First-principles data

* ordered Cd₀.₅Zn₀.₅Sb [P2₁2₁2₁, orthorhombic]: r²SCAN volume 26.9 Å³ per atom
* LiOH·H2O [C2/m]: r²SCAN mass density 1.55 g/cm^3, atomization energy per atom 3.74 eV/atom [experimental value: density 1.51 g/cm³ (monoclinic)]